amorphous Ta2O5 with 4.7 OH per nm², carrying the product of O-H* + MoF6 → O-MoF5* + HF, reaction MoF5* + H2 → MoHF4* + HF, 1.27 nm² cell by HSE06-D3(BJ)//r2SCAN+rVV10 (remark: not checked against measurements; a lower path may exist; one patch of a glass that a learned potential made; the precursor's own reaction is doubtful; the slab has a lower form) => ΔE‡ (from the adsorbed state) 1.46 eV, transition-state energy relative to the separated reactants 1.36 eV
Al(CH3CH(CH2)CH3)2(CH2CHCH2) adsorbed on Al/Co-terminated CoAl(110) by rev-vdW-DF2 (remark: this method missed its lab check; a bond is so stretched that an adsorbate may be little more than its pieces; the program warned about an electronic state; some starts fell apart, so it may be short-lived) => adsorption energy, with more negative values meaning stronger binding -3.15 eV, formation energy relative to Al(s), CH4(g) and H2(g) 5.33 eV
gas-phase addition pathway from MoO2Br2 + HCHO to Mo(HCOO)(OH)Br2 by PW6B95-D3(BJ)//ωB97X-D3(BJ) (remark: not checked against measurements) => enthalpy of the transition state at 298 K relative to the separated reactants for step 1 of 2 on the triplet pathway 214.9 kJ mol⁻¹
gaseous NbO, name: niobium monoxide by ωB97M-V//ωB97X-D3(BJ) => niobium 5s content of the orbital containing the added electron in the relaxed negative ion 85 %, added-electron orbital character not attributable to occupied free-atom shells (geometry-optimized anion) 11 %, root-mean-square (RMS) radius of the orbital occupied by the extra electron in the geometry-optimized anion 2.5 Å
dimerized Ge(100)-(2×1) slab with one Ge–OH and one Ge–H bond per dimer (all Ge–OH on the same side of the row), band of the bend of OH bonded to Ge (2 modes per cell) at the reacting site before the step O-H* + Hf(NMe2)4 → O-Hf(NMe2)3* + HNMe2, 1.3 nm² surface cell by PBEsol => harmonic freq. (intensity-weighted avg.) 911 cm^-1
amorphous In-Ga-Zn oxide (In:Ga:Zn = 3:1:1), O atom (bonded to 3 In at 2.06 to 2.17 Å), defect-free, quenched sample 1 by r2SCAN (remark: such values missed their lab check; a learned potential made the glass) => C_Q (e²qQ/h) of ¹⁷O 6.25 MHz, asymmetry parameter of the nuclear quadrupole interaction 0.37
wurtzite CaO, zero applied stress by HSE06 on r2SCAN+rVV10 geometries (remark: not checked against measurements; the wurtzite cell's phonons weren't tested) => energy relative to the rock-salt phase 160.7 meV per formula unit
rutile TiO2 with 2 Al_Ti and 1 V_O per 8-f.u. cell, lowest-energy config. found, (110) film, ε_biaxial = +2%, SG Cm by LDA (remark: not checked against measurements) => E(strained) − E(stress-free) 37.2 meV per formula unit, average in-plane normal stress (positive in tension) 9.2 GPa
the gas-phase ion-pair formation e⁻ + Si(NEt2) → Si⁻ + NEt2⁺ (rearranged) + e⁻ by B2GP-PLYP-D3(BJ)//ωB97X-D3(BJ) (remark: not checked against measurements) => thermochemical threshold at 0 K 7.70 eV
bare (0001) face of ruthenium, reaction [C2H3O2]* + AlMe3 → Me* + [C2H3O2]AlMe2* (AlMe3 = trimethylaluminium) at a full inhibitor layer of acetic acid (bound by AcOH → C2H3O2* + ½ H2; 7.6 per nm²), supercell area 1.57 nm², p_gas = 10 Pa by transition-state theory on r2SCAN+rVV10 (remark: not checked against measurements; a chelated product may be lower; with estimated vibrations) => log10 of the reverse rate constant in s⁻¹ at 250 °C -1.5
cyclo[CCCHCHCHCH](ads) on TiSi(210) (Si-terminated, axis convention b < c < a) by rev-vdW-DF2 => d_min(C–Si), adsorbate C to surface Si 1.96 Å, d_min(C–Ti), adsorbate C to surface Ti 2.21 Å, longest C-C bond length in the adsorbate 1.44 Å
an O vacancy with added 2 H near the interface of amorphous Al2O3 on amorphous InGa3Zn2O8, 1.2 Å into the amorphous Al2O3 from interface 1 by r2SCAN (remark: one site in one model; a nearby site is lower; a lower state of another sort isn't counted; includes a wider rearrangement of the stack; a lower structure may be missing; the passivant doesn't stay bonded at the defect; its depth differs with its charge; not checked against measurements) => total detachment energy of 2 H to free atoms, Fermi level at the valence band edge of amorphous InGa3Zn2O8 8.57 eV, −ΔE for the capture of 2 free H atoms, EF at midgap of a-InGa3Zn2O8 6.86 eV
the gas-phase ion-pair formation e⁻ + ScCl2(SH) → ScCl(SH)⁺ + Cl⁻ + e⁻ by PBE0-D3(BJ)//ωB97X-D3(BJ) (remark: not checked against measurements) => thermochemical threshold at 0 K 8.48 eV
wurtzite GaN [P6_3mc], substitutional Hg on the Ga site by HSE06 => d_min(Hg–N), q = +1 2.13 Å, distance of the Hg atom from the lattice site, charge +1 0.09 Å, d_min(Hg–N), q = 0 2.17 Å, distance of the Hg atom from the lattice site, charge 0 0.10 Å, d_min(Hg–N), q = -1 2.19 Å, distance of the Hg atom from the lattice site, charge -1 0.06 Å
a-InGaZnO (In:Ga:Zn = 4:2:3), O atom (neighbours Zn at 1.99 Å (which has 4 O), In at 2.06 Å (4 O), In at 2.18 Å (6 O), In at 2.18 Å (6 O); 3.22 Å from the defect) at an O vacancy (charge +1; the missing O was bonded to 3 In and 1 Zn; nearest metals Zn at 2.0 Å, In at 2.1 Å, In at 2.6 Å, In at 3.1 Å and Zn at 3.6 Å) by HSE06 on r2SCAN geometries (remark: not checked against measurements; a learned potential made the glass; it may ionize in a larger cell; this form is never the stable one in HSE06) => contact hyperfine parameter for O-17 -42.4 MHz, smallest-magnitude principal value of the ¹⁷O hyperfine tensor -34.9 MHz, intermediate-magnitude principal value of the ¹⁷O hyperfine tensor -35.0 MHz, ¹⁷O HFC tensor principal value of greatest magnitude -57.2 MHz
wurtzite AlN alloyed with Ca and Zr at 25% and 25% of the cation sites, respectively, zero pressure, single Al24Ca12Zr12N48 SQS realization, lowest switching path found with all atoms free to move independently, 48 f.u. by r2SCAN (remark: not checked against measurements) => ferroelectric switching energy barrier 35.3 meV per formula unit
solid Nb(acac)(OEt)4, molecular crystal, SG P21/c, 4 f.u./primitive cell, hypothetical packing modeled on the Ta analog by rev-vdW-DF2 => ρ_calc 1.424 g cm⁻³, lattice constant along the unique axis 14.825 Å
bare (110) face of tungsten, TaCl5 adsorbed on a full inhibitor layer of butanethiol (bound by BuSH → C4H9* + S* + ½ H2; 2.7 per nm²), surface cell area 1.48 nm² by transition-state theory on r2SCAN+rVV10 (remark: not checked against measurements; it binds more strongly between the inhibitors; rates may be too high at low temperature; with estimated vibrations) => molecular desorption activation energy from the local Arrhenius slope at 400 °C 0.70 eV, log10 of the attempt frequency for molecular desorption in s⁻¹ at 400 °C 16.7, base-10 logarithm of the rate constant for desorption of the intact molecule in s⁻¹ at 250 °C 9.9, base-10 logarithm of the rate constant for desorption of the intact molecule in s⁻¹ at 400 °C 11.4, base-10 logarithm of the rate constant for desorption of the intact molecule in s⁻¹ at 550 °C 12.4
amorphous In-Ga-Zn oxide (In:Ga:Zn = 2:1:1), O atom (bonded to 3 In and 1 Ga at 1.84 to 2.61 Å), defect-free, quenched sample 3 by HSE06 on r2SCAN geometries (remark: such values missed their lab check; a learned potential made the glass) => C_Q (e²qQ/h) of ¹⁷O 5.07 MHz
fluorinated beta-Ga2O3(010), 11.6 F/nm², reaction Ga* + F* + SiCl4(g) → GaCl* + SiFCl3(g) at a top Ga atom (originally bonded to 3 F and 2 O), 1.37 nm² supercell by HSE06-D3(BJ)//r2SCAN+rVV10 (remark: not checked against measurements; the surface is metastable, as it has a lower form) => ΔE of ligand uptake -0.97 eV
borophosphosilicate glass with three B and two P to 14 Si (modelled as Si28B6P4O75), reaction Si-O + H2O → Si-OH + H-O of one molecule with one Si-O bond, at one 1.65 Å bond picked for a low product, with the attacked Si bonded to 4 O, and the leaving O to 1 P and 1 Si at an angle of 137° to the bond by r2SCAN+rVV10 (remark: not checked against measurements; the glass is a bond-switching model) => initial-state energy (molecule next to the bond) referenced to the free gas and the bare glass -0.08 eV
CH2N adsorbed on the (110) facet of Mo5Si3 with Si as the terminating layer by rev-vdW-DF2 (remark: this method missed its lab check) => formation energy referenced to gas-phase CH4, NH3 and H2 0.60 eV
gas-phase dissociative ionization e⁻ + Ta(NEt)Br3 → Ta(NEt)Br2⁺ + Br + 2 e⁻ by B2GP-PLYP-D3(BJ)//ωB97X-D3(BJ) (remark: not checked against measurements) => thermochemical threshold at 0 K 11.87 eV
AlB2-type ScB2 [P6/mmm], monocrystalline, zero surface specularity, mean over crystallographic orientations by PBEsol + a Boltzmann size-effect model (remark: not checked against measurements; its bulk resistivity comes from a calculation that missed its lab check) => resistivity of a 5 nm wide square wire at 295 K 26.6 μΩ-cm, resistivity of a 10 nm wide square wire at 295 K 16.9 μΩ-cm, resistivity of a 20 nm wide square wire at 295 K 12.0 μΩ-cm, resistivity of a 50 nm wide square wire at 295 K 9.14 μΩ-cm